{"formula": "O2PbSn", "sg": "P2_1/m, #11", "xc": "DFT-LDA", "volume [Å3/atom]": 18.2}
{"formula": "CdHg4Te5", "sg": "Imm2", "xc": "DFT-LDA", "volume [Å3/atom]": 33.6}